Computed values

BaTaO3 (space group Pm-3m, no. 221) | r²SCAN | formation energy: -3.14 eV/atom